Simulation summary

Calculations on ScNi2Al in Fm-3m with GGA-PBE yield a net moment of 0.00 μB per atom.

Calculations on Cs2Ni2As2O3(AsO4)2 in P1, no. 1 with HSE yield a net moment of 0.00 μB per atom.

Calculations on CaMnN2 in R-3m, no. 166 with r²SCAN+rVV10 yield a net moment of 0.00 μB per atom.

Calculations on La3RuO4N2 in Pc, no. 7 with r²SCAN yield a net moment of 0.00 μB per atom.

With r²SCAN, we obtain for CaPdZn in Pnma, no. 62 a net moment of 0.00 μB per atom.

With r²SCAN, we obtain for Zr2IBr2Cl3 in Amm2, no. 38 a net moment of 0.00 μB per atom.

Calculations on LuRhBe in P63/mmc, no. 194 with r²SCAN yield a net moment of 0.00 μB per atom.

With r²SCAN, we obtain for Hf12Zr3N2 in P-1, no. 2 a net moment of 0.00 μB per atom.

With r²SCAN, we obtain for Mn3Co4Rh2Ge3 in P-3m1, no. 164 a net moment of 1.26 μB per atom.

With r²SCAN, we obtain for CaIr4Zn2Ge2 in I4/mmm a net moment of 0.00 μB per atom.

Calculations on perovskite-type LuRh3B with GGA-PBE yield a net moment of 0.00 μB per atom.

With HSE, we obtain for Sr2TiSiO6 in Fm-3m, no. 225 a net moment of 0.00 μB per atom.

Calculations on Na4GeS4 in P-421c, no. 114 with r²SCAN yield a net moment of 0.00 μB per atom.

Calculations on MnCrIr2O5F3 in Pmn21 with r²SCAN yield a net moment of 0.00 μB per atom.

Calculations on Cs2BaS2 in Ibam, no. 72 with r²SCAN yield a net moment of 0.00 μB per atom.

With r²SCAN, we obtain for ZrFe4Si2 in Cmmm, no. 65 a net moment of 1.48 μB per atom.